Q: What does r2SCAN+rVV10 give for trigonal GaNH2 in P-3m1, trigonal?
A: The enthalpy of formation is -0.3 eV/atom.